Compound, Symmetry, System, Functional, Result
Ti5Al2CN2, R-3m, -, r2SCAN meta-GGA, cell volume per atom 12.7 Å³ per atom
OsSi, Pm-3m, (110) surface, r2SCAN meta-GGA, specific surface energy 1.89 J m-2
Hg3Cd8CrTe12, P1, -, r²SCAN+rVV10, modulus of rigidity 10 GPa; elastic modulus 28 GPa
ScMg2Zn, F-43m, -, r2SCAN meta-GGA, bulk modulus 57 GPa
NiSn3Ge8Te12, P1, -, r²SCAN+rVV10, mass density 6.22 g/cm3; formation energy ΔE_cp relative to the most competing phases 84 meV/atom; cohesive energy per atom 3.30 eV per atom; electronic density of states at the Fermi level N(E_F) 0.13 per eV per atom
Sr2SeBr2, P-3m1, -, DD-RSH-CAM with spin-orbit coupling, calculated difference between the lowest direct and fundamental band gaps (E_dir − E_g) in DD-RSH-CAM 0.40 eV
Hf3ZrN2, Pm, (102) surface, the study of adsorption in HSE06+D4 (starting from r²SCAN's structures), energy change on hydrogen adsorption using the HSE06 hybrid functional with Grimme's D4 dispersion -1.62 eV
Al2HfO5, Cmcm, sulfur at an interstitial site, "r²SCAN, against HSE06's band edges", "defect donor level below the conduction band edge 3.46 eV; E_A − E_V 3.35 eV; min(E_T − E_V, E_C − E_T) for the deepest defect level 3.35 eV"
La4C, Pm-3m, no spin, r2SCAN meta-GGA, mass density 6.12 g/cm3; cohesive energy per atom 4.62 eV per atom; electronic density of states at the Fermi level N(E_F) 1.64 per eV per atom
ordered HgTe0.875S0.125, F-43m, -, r²SCAN+rVV10, cell volume per atom 33.5 Å³ per atom
AgHg2BS4, Pmn21, -, r2SCAN meta-GGA, mass density 6.46 g/cm3; formation energy ΔE_cp relative to the most competing phases 29 meV/atom; cohesive energy per atom 3.00 eV per atom
LaYBi, I4/mmm, -, r2SCAN meta-GGA, largest local moment 0.55 μB; saturation magnetic polarisation J_s 0.21 T; magnitude of the spin polarisation of the Fermi-level density of states 14 %; E(lowest non-FM order) − E(FM) 19 meV per magnetic atom